Calculated properties

ZrNiGeAs in P4/nmm, (100) facet, 5.6 Å film / HSE / computed band gap E_g 0.0 eV
BaPd3Ge in Imma, neutral Pd vacancy (site 2 of 2), 30-atom cell / r²SCAN+SOC / electronic density of states near the Fermi level (within about 0.4 eV) 0.400 states/eV per atom